## Li4Ti4Pt4AlGa3 [I4mm]
TM results
density of states within about 0.4 eV of the Fermi level: 0.458 states/eV per atom

## Ta-W-Mo compound Ta3W3Mo [Cm, monoclinic]
r2SCAN results
density of states within about 0.4 eV of the Fermi level: 0.620 states/eV per atom